Calculated properties

GeH4 on a TiN(111) slab whose next N layer is fully exchanged for O, coverage 1.08 per nm², intact / r²SCAN+rVV10 (remark: an idealized termination) / energy cost of deforming the surface to its adsorbed geometry 0.00 eV / E_def(adsorbate) 0.00 eV / interaction energy of adsorbate and substrate frozen in their adsorbed geometries -0.22 eV / nonlocal vdW term of the adsorption energy -0.16 eV / change in zero-point vibrational energy on adsorption 0.02 eV / harmonic wavenumber of the highest-frequency adsorbate mode 2166 1/cm
a free-standing (111) film of 8 cation layers cut from polar orthorhombic (Pca21) ZrO2, polar axis c, in-plane lattice relaxed, with areas as cut, bare / r²SCAN+rVV10 (remark: not checked against measurements) / effective co-ordination number of cation layer 7, counting inwards from the face with positive bound polarisation charge 6.6 / effective co-ordination number of cation layer 8, counting inwards from the face with positive bound polarisation charge 5.6
model SiOCH: methylated a-SiO2, 2.8 Si-CH3 nm⁻², 1.4 OH nm⁻², Si3H8 adsorbed, 1.45 nm² cell / optB88-vdW//r²SCAN+rVV10 (remark: not checked against measurements; one patch of a glass that a learned potential made; the slab may have a lower form) / molecular adsorption energy (negative if bound) -0.71 eV
anatase TiO2(001) with a terminal hydroxyl coverage of 4.7 OH/nm², reaction O-H* + MoO2Cl2 → O-MoO2Cl* + HCl (first ligand exchange), 1.28 nm² cell / transition-state theory on RPBE//r²SCAN+rVV10 (remark: r2SCAN+rVV10 missed its lab check on barriers; the products lie above the transition state) / common logarithm of the barrier-crossing frequency per free site, in s⁻¹, from the gas at 1 Torr and 100 °C -9.8 / common logarithm of the barrier-crossing frequency per free site, in s⁻¹, from the gas at 1 Torr and 200 °C -7.9 / common logarithm of the barrier-crossing frequency per free site, in s⁻¹, from the gas at 1 Torr and 300 °C -6.6 / common logarithm of the barrier-crossing frequency per free site, in s⁻¹, from the gas at 1 Torr and 400 °C -5.7
gas-phase fragmentation of MoHF⁺ to H⁺ and neutral MoF / ωB97M-V//ωB97X-D3(BJ) (remark: not checked against measurements) / D(0 K) 7.60 eV
(111)-oriented copper with 1.5 × 10¹⁴ fluorine atoms/cm² added to its bare surface, recoil ejection of F from the surface, kick along the outward normal to the F atom, which has 3 F-Cu bonds to the surface and is outermost, 0.66 nm² cell at 0 K / r²SCAN molecular dynamics (remark: this method missed its lab check on differences between elements' cohesive energies; may be off, as the trajectory didn't conserve energy well; the fragment may still share charge with the slab where its flight was stopped; from the kinematics of one elastic head-on hit from behind, so not a sputtering threshold) / lowest helium-ion bombardment energy capable of producing the threshold recoil 7.40 eV / lowest neon-ion bombardment energy capable of producing the threshold recoil 4.26 eV / lowest argon-ion bombardment energy capable of producing the threshold recoil 4.87 eV / lowest krypton-ion bombardment energy capable of producing the threshold recoil 7.06 eV / lowest xenon-ion bombardment energy capable of producing the threshold recoil 9.63 eV / incident e⁻ energy at the onset of ejection by direct momentum transfer 35.6 keV
Si(110), H-capped at every top Si atom, with F in place of 9.6 H per nm², reaction H(surface) + 1/2 F2(g) → F(surface) + 1/2 H2(g), 1.25 nm² cell / RPBE//r²SCAN+rVV10 (remark: r2SCAN+rVV10 missed its lab check on metals) / mean differential reaction energy over the range from zero to this coverage -3.46 eV
isolated Mo adatom at an Ti-alloyed close-packed step edge on Mo(110) (Ti in alternate edge sites) / DFT-PBEsol (remark: the adatom is metastable, as it's lower once it enters or rearranges the surface; the added element's arrangement is assumed) / adatom energy at the step bottom relative to the terrace -0.813 eV
In-Ga-Zn oxide (amorphous, 5:1:6 metal atomic ratio), O atom (neighbours Ga at 1.88 Å (which has 4 O), In at 2.11 Å (5 O), In at 2.25 Å (6 O); 3.24 Å from the defect) at an O vacancy holding one H (charge -1; as H on metal; the missing O was bonded to 2 In and 2 Zn; nearest metals Zn at 2.0 Å, Zn at 2.1 Å, In at 2.1 Å, In at 2.3 Å and In at 3.7 Å) / HSE06 ΔSCF on r²SCAN geometries (remark: not checked against measurements; a learned potential made the glass; metals trap two of the electrons, and in HSE06 such forms are almost never as stable as charge +1; includes a lasting rearrangement of the glass; without the cell's charged background, about 0.2 eV higher per unit of positive charge) / O 1s core-level binding energy shift relative to the O average in the defect-free film -0.01 eV
In-Ga-Zn oxide (amorphous, 3:1:1 metal atomic ratio), O atom (bonded to 2 In and 2 Ga; to 2 In and 1 Ga without the defect; 3.44 Å from the defect) at an O vacancy holding one H (charge -1; as H on metal; the missing O was bonded to 2 In and 1 Zn; nearest metals Ga at 1.1 Å, Zn at 1.8 Å, Zn at 2.0 Å, In at 3.3 Å and Zn at 3.4 Å) / LAK on r²SCAN geometries (remark: such values missed their lab check; a learned potential made the glass; it may ionize in a larger cell; metals trap two of the electrons, and in HSE06 such forms are almost never as stable as charge +1) / ¹⁷O quadrupolar coupling constant C_Q 2.29 MHz
amorphous Si3N4 with 4.3 NH2 and 4.3 NH per nm², reaction [C7H5O2]* + Ru(tmm)(CO)3 → [C7H5O2]Ru(tmm)(CO)2* + CO (Ru(tmm)(CO)3 = tricarbonyl(trimethylenemethane)ruthenium) at a full inhibitor layer of benzoic acid (bound by PhCOOH + NH2* → C7H5O2* + NH3; 4.3 per nm²), less one molecule per cell,, 1.16 nm² cell, gas at 10 Pa / transition-state theory on r²SCAN+rVV10 (remark: not checked against measurements; its edge-sharing tetrahedra may be unusually reactive; one patch of a glass that a learned potential made; the slab has a lower form; with estimated vibrations) / activation energy of the reaction from the adsorbed state, from the local Arrhenius slope at 250 °C 1.90 eV / log10 of the first-order pre-exponential factor for reaction of the adsorbed species in s⁻¹ at 250 °C 13.5 / log10 of the rate constant from the adsorbed state in s⁻¹ at 250 °C -4.8 / base-10 logarithm of the reverse rate coefficient in s⁻¹ at 250 °C 11.2 / log10 of the reaction probability per surface collision at 250 °C -17.9
hydroxylated (0001) slab of wurtzite ZnO (bridging OH: 5.6 nm⁻²), surface Zn atom (bonded to 3 O, and to Cl of the adsorbate; 1.3 Å below the adsorbate-free surface's top heavy atom) beside reacted AlMe2Cl (split into C2H6Al (on O) and Cl (on Zn)), coverage 0.92 per nm² / r²SCAN on r²SCAN+rVV10 geometries (remark: the slab has an unscreened polarization field; other products may be lower) / Zn Bader charge (ground state) 1.25 e / Bader atomic charge q(Zn) in the core-hole final state, hole charge counted 1.82 e
*CH3CCH → *CH3CC + *H on the Al/Ir-terminated IrAl(110) facet / harmonic transition-state theory on r²SCAN+rVV10//rev-vdW-DF2 (remark: the same calculation in rev-vdW-DF2 missed its lab check on barriers) / log10 of the rate constant of the forward reaction in s⁻¹ at 200 °C -1.3 / log10 of the rate constant of the forward reaction in s⁻¹ at 300 °C 1.5 / log10 of the rate constant of the forward reaction in s⁻¹ at 400 °C 3.4 / log10 of the reverse rate constant in s⁻¹ at 300 °C, per site at unit coverages 3.7 / log10 of the reaction probability per gas-surface collision at 300 °C 0.0
regular network In-O bond near the interface of a-InGaZn4O7 with an a-HfO2 overlayer, 0.7 Å into the amorphous InGaZn4O7 from interface 2, total charge 0, reaction: among the atoms of In-O + HF, a step that breaks Ga-F, Zn-O, Zn-O, Zn-O, O-Hf, Hf-O, Hf-O and O-H and forms Zn-F, Zn-O, Zn-O, O-Hf, O-Hf, Hf-O, Hf-O and O-H / DFT-HSE06 (remark: one path at one site in one model; a more direct path may be much lower; an end point may not be fully relaxed; may include a change elsewhere in the stack; more than one step, with one saddle converged; not checked against measurements) / energy barrier from the initial state to the transition state 1.04 eV / reverse activation energy 0.89 eV
gaseous SiClF3, 10 Pa in 100 Pa of N2 / unimolecular rate theory on CCSD(T)//PBE0-D3(BJ) (remark: the same calculation in ωB97M-V missed its lab check on main-group rates) / upper-limit log10 k_tot (k_tot in s⁻¹), single-step unimolecular dissociation, all channels, 100 °C -51.3 / upper-limit log10 k_tot (k_tot in s⁻¹), single-step unimolecular dissociation, all channels, 200 °C -37.1 / upper-limit log10 k_tot (k_tot in s⁻¹), single-step unimolecular dissociation, all channels, 300 °C -28.0 / upper-limit log10 k_tot (k_tot in s⁻¹), single-step unimolecular dissociation, all channels, 400 °C -21.7
polar orthorhombic (Pca21) Hf0.5Zr0.5O2 with Sr on 3.12% of the cation sites and compensating vacancies on 1.56% of the O sites, stress-free, one quasi-random Zr16Hf15SrO63 cell, single domain, axis 1 the long one and 3 along the polarization as counted from fluorite / r²SCAN+rVV10 (remark: not checked against measurements) / stiffness matrix element C11 375 GPa / stiffness matrix element C22 377 GPa / stiffness matrix element C33 373 GPa / stiffness matrix element C23 123 GPa / stiffness matrix element C13 114 GPa / stiffness matrix element C12 145 GPa